Task: estimate the DFT (r2SCAN) result for TiPtAl5 (P4/mmm).
Answer: near-Fermi-level density of states (DOS, window half-width ≈ 0.4 eV) 0.445 states/eV per atom

Task: estimate the OFR2 result for Ti₃Pd₅ (P4/mmm).
Answer: near-Fermi-level density of states (DOS, window half-width ≈ 0.4 eV) 0.732 states/eV per atom